First-principles data

Task: estimate the PBE+D3(BJ) result for VMoSSeTe2 (P3m1) (2 + 2 superlattice).
Answer: formation energy -0.5 eV per atom